Simulation summary

Formula	Space group	Case	Functional	Result
Cd2MnTe3	Cm	+3% uniaxial strain along [010]	PBEsol	lattice parameter along the a axis 7.660 Å; b-axis length 4.662 Å; cell parameter along the c axis 10.91 Å; crystallographic density D_x 5.648 g cm⁻³; nearest-neighbor distance averaged over all atoms 2.734 Å; shortest Cd nearest-neighbour distance 2.787 Å
ordered MoAs0.75P0.25	C2, monoclinic	+0.5% equibiaxial strain in (100)	LDA	average volume per atom 15.3 Å3/atom
Al2Ga6NP7	Pm, monoclinic	+1.6% biaxial strain parallel to (100), zero out-of-plane strain	GFN1-xTB (tight binding)	E_strain 5.488 meV atom⁻¹; mean in-plane stress σ_∥ (positive = tensile) 2.513 GPa
OsK2F5Br	I4mm, tetragonal	-	PBEsol	computed bandgap energy 0.00 eV